RPBE on rescaled r2SCAN geometries predicts that Ar trapped at a vacancy of Zr in ZrSi2 [Cmcm] (Ar next to 10 Si) (remark: not checked against measurements) has a binding energy E$_b$ between the vacancy and the Ar interstitial (zero-point vibrations omitted, positive if binding is favourable) of 3.36 eV and an E$_b$(Ar–vacancy) for interstitial Ar (positive = bound, incl. r²SCAN ZPE) of 3.36 eV. r2SCAN+rVV10 on rescaled r2SCAN geometries predicts that Ar at a vacancy trap on the Ti sublattice of titanium silicide TiSi$_2$ [Cmcm] (argon with 10 Si and 2 Ti in its coordination shell) (remark: not checked against measurements; the lowest interstitial has a host atom off its site, which may take a high barrier to reach; the small cell strains the interstitial, raising its energy) has a binding energy E$_b$ between the vacancy and the Ar interstitial (zero-point vibrations omitted, positive if binding is favourable) of 4.28 eV and an E$_b$(Ar–vacancy) for interstitial Ar (positive = bound, incl. r²SCAN ZPE) of 4.28 eV. RPBE on rescaled r2SCAN geometries gives Ar at a vacancy trap on the Al sublattice of titanium aluminum nitride TiAlN$_2$ [I4$_1$/amd] (Ar coordinated by 6 N + 3 Ti + 5 Al, one Ti relocated to an Al site) (remark: not checked against measurements; the small cell strains the interstitial, raising its energy; the lone vacancy reconstructs, with one Ti atom moved from its own site to a site of Al) a binding energy E$_b$ between the vacancy and the Ar interstitial (zero-point vibrations omitted, positive if binding is favourable) of 4.84 eV and an E$_b$(Ar–vacancy) for interstitial Ar (positive = bound, incl. r²SCAN ZPE) of 4.83 eV.